First-principles data

rev-vdW-DF2 predicts that the cyclo[CCHCHCHCH](a) → CHCHCHCHC(a) step on a RuAl(110) slab with mixed Al–Ru termination (remark: not checked against measurements) has a ΔEr (each adsorbed species calculated separately) of -0.31 eV.
optB88-vdW//rev-vdW-DF2 predicts that the reaction IrCp(CO)2* + O* → Ir(CO)2* + cyclo[CH(O)CHCHCHCH]* on Ir(100) (remark: this method puts whole depositions too far uphill; an adsorbate's ring lies on the surface, and has nearly left its metal) has a ΔEr (each adsorbed species calculated separately) of 0.07 eV.
RPBE//rev-vdW-DF2 gives the reaction ZrF4* + AlCl3* → AlCl3F* + ZrF3* on Al-terminated D023-ZrAl3(110) (remark: this method puts whole depositions too far uphill) a ΔEr (each adsorbed species calculated separately) of 0.82 eV.
rev-vdW-DF2 predicts that CH3OH* decomposition into CH3* and OH* on the Rh(111) surface carrying 1.3 acac groups per nm² (1.57 nm² cell, acac: acetylacetonate) (remark: not checked against measurements) has a ΔEr (each adsorbed species calculated separately) of -0.11 eV.
r²SCAN+rVV10 predicts that the etch step F2(g) → F (on a further I) + F (on a further I), with none of the surface's bonds parted, and I-I formed (the first reaction of F2 near the Ge-Ge dimer bond of (*Ge)2(*GeI)GeI) on Ge(100)(2×1) with two I atoms per dimer (one on each Ge) (simulation cell of 1.28 nm²) (remark: not checked against measurements) has a ΔE (separated reactants → product) of -1.86 eV.
rev-vdW-DF2//r²SCAN+rVV10 gives the etch step (*O)3SiF + HCl(g) + NH3(g) → (*O)2SiClF + *OH + NH3(g) (HCl breaking the Si-O back bond, with NH3 as the proton's relay) on α-cristobalite SiO2(101) with 4.9 single silanols per nm² (1.63 nm² cell) (remark: not checked against measurements; the product is barely a minimum) a reaction energy before product desorption (relative to isolated reactants) of 0.17 eV.
r²SCAN+rVV10//rev-vdW-DF2 predicts that the dissociation step N2H4(ad) → 2 NH2(ad) on Mo(321) initially covered with 1.8 × 10¹⁴ acac per cm² (1.67 nm² cell, acac: acetylacetonate) (remark: not checked against measurements; the layer has a lower arrangement that the search missed) has a ΔEr (each adsorbed species calculated separately) of -3.77 eV.
rev-vdW-DF2 predicts that CH3CH2I* → CH2CH2I* + H* on Ru(0001) precovered with 2.9 tmm nm⁻² (1.02 nm² cell, tmm: trimethylenemethane) (remark: not checked against measurements; an adsorbed state may be short-lived) has a ΔEr (each adsorbed species calculated separately) of 0.58 eV.